Calculated properties

F-terminated TiN(111) (a full F monolayer on the sites of the next N layer), reaction F* + HfCp(NMe2)3 → NMe2* + Hf(C5H5)F(NMe2)2 (HfCp(NMe2)3 = (cyclopentadienyl)tris(dimethylamido)hafnium), surface cell area 0.93 nm² by RPBE//r²SCAN+rVV10 (remark: r2SCAN+rVV10 missed its lab check on barriers; a lower path may exist; a structure isn't fully relaxed; crowded by its periodic images) → ETS − EIS, with the adsorbed state as initial state (IS) 3.91 eV, TS energy relative to separated reactants 4.43 eV
α-cristobalite SiO₂(101) with a surface NH₂ density of 4.9 nm⁻², reaction N-H* + Hf(MeCp)2Me(OMe) → N-Hf(MeCp)2Me* + MeOH (Hf(MeCp)2Me(OMe) = methoxo(methyl)bis(methylcyclopentadienyl)hafnium), surface cell area 1.63 nm² by HSE06-D3(BJ)//r²SCAN+rVV10 (remark: r2SCAN+rVV10 missed its lab check on barriers; the slab has a lower form; the surface is metastable, as it has a lower form) → ETS − EIS, with the adsorbed state as initial state (IS) 1.25 eV, TS energy relative to separated reactants 0.21 eV
amorphous MoO3 with 4.1 OH per nm² (a model of molybdenum's native oxide), reaction Hf(MeCp)2Me2 → C14H19Hf* + H* (by C-H scission; Hf(MeCp)2Me2 = dimethylbis(methylcyclopentadienyl)hafnium), 1.46 nm² cell by r²SCAN+rVV10 (remark: this method missed its lab check on barriers; a higher saddle may lie on the way; an unconfirmed saddle; one patch of a glass that a learned potential made) → ETS − EIS, with the adsorbed state as initial state (IS) 1.79 eV, TS energy relative to separated reactants 0.80 eV
bare Mo(110), reaction CoCp(CO)2 → Co(C5H5)(CO)* + CO* (CoCp(CO)2 = dicarbonyl(cyclopentadienyl)cobalt), 1.12 nm² cell by RPBE//r²SCAN+rVV10 (remark: r2SCAN+rVV10 missed its lab check on barriers; a structure isn't fully relaxed; the adsorbed molecule has a nearly broken bond) → ETS − EIS, with the adsorbed state as initial state (IS) -0.07 eV
Si(100)-(2×1), with one H on each dimer atom, reaction Si-H* + Hf(MeCp)2Me(OMe) → Si-OMe* + HfH(MeCp)2Me (Hf(MeCp)2Me(OMe) = methoxo(methyl)bis(methylcyclopentadienyl)hafnium), 1.18 nm² cell by r²SCAN+rVV10 (remark: this method missed its lab check on barriers; a higher saddle may lie on the way; an unconfirmed saddle) → ETS − EIS, with the adsorbed state as initial state (IS) 1.51 eV, TS energy relative to separated reactants 0.84 eV
hydroxylated monoclinic ZrO2(-111), with 4.5 bridging OH per nm², carrying the product of O-H* + MoCp2H2 → O-MoH2(C5H5)* + CpH, reaction MoH2(C5H5)* + H2 → MoH3* + CpH, surface cell area 1.33 nm² by optB88-vdW//r²SCAN+rVV10 (remark: not checked against measurements; the saddle covers only part of the step) → ETS − EIS, with the adsorbed state as initial state (IS) 0.63 eV, TS energy relative to separated reactants 0.48 eV, largest barrier from any local minimum along the path 0.64 eV
OH-terminated a-WO₃ (4.1 OH/nm²) as a model for tungsten native oxide, reaction Mo(cht)(CO)3 → C10H7MoO3* + H* (by C-H scission; Mo(cht)(CO)3 = tricarbonyl(cycloheptatriene)molybdenum), surface cell area 1.46 nm² by HSE06-D3(BJ)//r²SCAN+rVV10 (remark: r2SCAN+rVV10 missed its lab check on barriers; a higher saddle may lie on the way; an unconfirmed saddle; one patch of a glass that a learned potential made) → ETS − EIS, with the adsorbed state as initial state (IS) 2.02 eV, TS energy relative to separated reactants 1.18 eV
clean Ru(101̄0), reaction Ru(EtCp)2 → Ru(EtCp)* + EtCp* (Ru(EtCp)2 = bis(ethylcyclopentadienyl)ruthenium), surface cell area 0.92 nm² by r²SCAN+rVV10 (remark: this method missed its lab check on barriers; a higher saddle may lie on the way; crowded by its periodic images; its electronic state is in doubt; r2SCAN+rVV10's magnetism here may be an artefact; the adsorbed molecule has a nearly broken bond; the saddle may be that of another motion) → ETS − EIS, with the adsorbed state as initial state (IS) 0.73 eV
bare W(110), reaction MoO2Cl2 → MoO2Cl2* (between the inhibitors) at a full inhibitor layer of butanethiol (bound by BuSH → C4H9S* + ½ H2; 6.1 per nm²), less one molecule per cell,, 1.48 nm² cell by optB88-vdW//r²SCAN+rVV10 (remark: not checked against measurements; the adsorbed precursor is ionized, so this holds only at about one per cell; the inhibitors move aside, over an unknown barrier; the reference layer relaxed to a lower form; the top may be a constrained point on the way into the layer) → ETS − EIS, with the adsorbed state as initial state (IS) 0.27 eV
amorphous Si3N4 with 4.3 NH2 and 4.3 NH per nm², reaction N-H* + MoCl5 → N-MoCl4* + HCl at a full inhibitor layer of butyltrihydroxysilane (bound by Si(nBu)(OH)3 + NH2* → SiC4H11O3* + NH3; 3.4 per nm²), 1.16 nm² cell by optB88-vdW//r²SCAN+rVV10 (remark: not checked against measurements; a higher saddle may lie on the way; from a constrained structure, not a true saddle; its edge-sharing tetrahedra may be unusually reactive; its electronic state is in doubt; one patch of a glass that a learned potential made; the slab has a lower form) → ETS − EIS, with the adsorbed state as initial state (IS) 3.07 eV
bare Pnma-NiSi(010) (b < a, c), reaction Ru(dmbd)(CO)3 → Ru(dmbd)(CO)2* + CO* (Ru(dmbd)(CO)3 = tricarbonyl(2,3-dimethylbutadiene)ruthenium), surface cell area 1.13 nm² by RPBE//r²SCAN+rVV10 (remark: r2SCAN+rVV10 missed its lab check on barriers; a lower, reacted state exists; includes a rearrangement of the surface; the slab has a lower form) → ETS − EIS, with the adsorbed state as initial state (IS) -0.22 eV
a-HfO₂ (6.7 OH/nm²), reaction O-H* + Si2H6 → O-SiH3* + SiH4, surface cell area 1.19 nm² by rev-vdW-DF2//r²SCAN+rVV10 (remark: r2SCAN+rVV10 missed its lab check on barriers; one patch of a glass that a learned potential made) → ETS − EIS, with the adsorbed state as initial state (IS) 0.97 eV, TS energy relative to separated reactants 0.47 eV
a-TiO₂ (4.1 OH/nm²), reaction Mo(C6H6)2 → Mo(C6H6)* + C6H6, surface cell area 1.46 nm² by optB88-vdW//r²SCAN+rVV10 (remark: r2SCAN+rVV10 missed its lab check on barriers; a lower path may exist; a spin crossing wasn't calculated; an electron probably moves on adsorption; one patch of a glass that a learned potential made; the adsorbed molecule is an ion; the saddle covers only part of the step; the saddle may be that of another motion) → ETS − EIS, with the adsorbed state as initial state (IS) 1.18 eV
dimerized (100) face of Si₀.₅Ge₀.₅ (2×1 reconstruction, every dimer atom singly H-terminated), reaction Ge-H* + B2H6 → Ge-B2H5* + H2, surface cell area 1.22 nm² by HSE06-D3(BJ)//r²SCAN+rVV10 (remark: r2SCAN+rVV10 missed its lab check on barriers; one random arrangement of the alloy; other bonds change too) → ETS − EIS, with the adsorbed state as initial state (IS) 1.25 eV, TS energy relative to separated reactants 0.98 eV
a-Al₂O₃ (7.2 OH/nm²), reaction Ru(dmpd)2 → Ru(dmpd)* + dmpd* (Ru(dmpd)2 = bis(2,4-dimethylpentadienyl)ruthenium), surface cell area 2.22 nm² by r²SCAN+rVV10 (remark: this method missed its lab check on barriers; a higher saddle may lie on the way; an approximate top, which may be no true saddle; one patch of a glass that a learned potential made; other bonds change too; the slab has a lower form) → ETS − EIS, with the adsorbed state as initial state (IS) 2.83 eV, TS energy relative to separated reactants 1.66 eV
clean Cu(100), reaction Ru(EtCp)2 → C14H17Ru* + H* (by C-H scission; Ru(EtCp)2 = bis(ethylcyclopentadienyl)ruthenium) at a full inhibitor layer of butanethiol (bound by BuSH → C4H9S* + ½ H2; 5.9 per nm²), less one molecule per cell,, surface cell area 1.01 nm² by r²SCAN+rVV10 (remark: not checked against measurements; a higher saddle may lie on the way; crowded by its periodic images; the reference layer relaxed to a lower form) → ETS − EIS, with the adsorbed state as initial state (IS) 2.65 eV
bare Pt(111), reaction C6H15O3Si* + H2 → Si(nPr)(OMe)3 + H* at a full inhibitor layer of trimethoxy(propyl)silane (bound by Si(nPr)(OMe)3 → SiC6H15O3* + ½ H2; 1.8 per nm²), 1.67 nm² cell by optB88-vdW//r²SCAN+rVV10 (remark: r2SCAN+rVV10 missed its lab check on layers' densities and losses; the saddle may be that of another motion) → ETS − EIS, with the adsorbed state as initial state (IS) 0.33 eV, TS energy relative to separated reactants 0.25 eV, largest barrier from any local minimum along the path 0.71 eV
AlN(0001), with NH2 on three in four of the top Al atoms and NH3 on the rest, carrying the product of N-H* + Ru(EtCp)(NC4H4) → N-Ru(EtCp)* + pyrrole, reaction Ru(EtCp)* + H2 → RuH(EtCp)* + H* (with that H on an atom that held the fragment), surface cell area 1.00 nm² by r²SCAN+rVV10 (remark: not checked against measurements; the polar slab has an unscreened field; the precursor's own reaction is doubtful) → ETS − EIS, with the adsorbed state as initial state (IS) 0.86 eV, TS energy relative to separated reactants 0.78 eV, reaction energy before product desorption, relative to the separated reactants -0.18 eV
Ge(100)-(2×1):H with one H per dimer atom, reaction MoO2Cl2 → MoO2Cl* + Cl*, surface cell area 1.28 nm² by r²SCAN+rVV10 (remark: this method missed its lab check on barriers; a lower path may exist) → ETS − EIS, with the adsorbed state as initial state (IS) 1.75 eV, TS energy relative to separated reactants 1.28 eV
clean (001) surface of C54-TiSi₂, reaction Hf(MeCp)2Me(OMe) → Hf(MeCp)2Me* + OMe* (Hf(MeCp)2Me(OMe) = methoxo(methyl)bis(methylcyclopentadienyl)hafnium), surface cell area 1.57 nm² by r²SCAN+rVV10 (remark: this method missed its lab check on barriers; a lower, reacted state exists; the saddle may be that of another motion; the slab has a lower form) → ETS − EIS, with the adsorbed state as initial state (IS) 0.22 eV
Mo(PhEt)2-exposed amorphous Ta₂O₅ (4.7 OH·nm⁻²) carrying O-Mo(PhEt)(PhEt·H)* from reaction with O-H*, reaction Mo(PhEt)(PhEt·H)* + H2 → MoH(PhEt)(PhEt·H)* + H* (with that H on an atom that held the fragment), surface cell area 1.27 nm² by optB88-vdW//r²SCAN+rVV10 (remark: not checked against measurements; a higher saddle may lie on the way; a lower path may exist; includes a rearrangement of the surface; one patch of a glass that a learned potential made; the adsorbed and transition states count from slightly different forms of the surface; the precursor's own reaction is doubtful; the reference surface isn't in its lowest form; the slab has a lower form; the surface rearranged as it relaxed) → ETS − EIS, with the adsorbed state as initial state (IS) 1.49 eV